Simulation summary

According to r2SCAN+rVV10, Pu₄PI₅ (C2/m, monoclinic) has an E_f of -1.36 eV per atom. At the r²SCAN level, Ba6Ca7 (R-3m) shows an E_f of -0.01 eV per atom. At the r²SCAN level, TmNi₂P₂ (I4/mmm, tetragonal) shows an E_f of -1.09 eV per atom. At the r²SCAN level, Y₃Ga₅Al₆ (Pmmn, orthorhombic) shows an E_f of -0.46 eV per atom.